When Sc solute in W in No. 229 is calculated with r²SCAN (remark: this method missed its lab check on differences between solutes), the equilibrium activation enthalpy of vacancy-assisted diffusion, with its most stable site as the zero of energy is 5.40 eV.